Computed values

orthorhombic Nd3BiO4Cl4 in Pmm2, #25 / r²SCAN / self-trapped hole level depth 1.02 eV
rhombohedral KPrO2 in R-3m, #166 / r²SCAN / self-trapped hole level depth 1.43 eV / self-trapped hole (STH) binding energy 0.53 eV
hexagonal CsInO2 in P63/mmc, #194 / r²SCAN / self-trapped hole level depth 1.27 eV / self-trapped hole (STH) binding energy 0.39 eV
Ba3(PO4)2 in R-3m / r²SCAN / self-trapped hole level depth 2.20 eV / self-trapped hole (STH) binding energy 0.87 eV
rhombohedral RbTmO2 in R-3m, #166 / r²SCAN / self-trapped hole level depth 1.32 eV / self-trapped hole (STH) binding energy 0.47 eV
Cs2Al2O(PO4)2 in P-1 / r²SCAN / self-trapped hole level depth 2.65 eV / self-trapped hole (STH) binding energy 1.16 eV
rhombohedral RbHoO2 in R-3m, #166 / r²SCAN / self-trapped hole level depth 1.31 eV / self-trapped hole (STH) binding energy 0.47 eV
orthorhombic CsOH in Pnma, #62 / r²SCAN / self-trapped hole level depth 3.07 eV / self-trapped hole (STH) binding energy 1.08 eV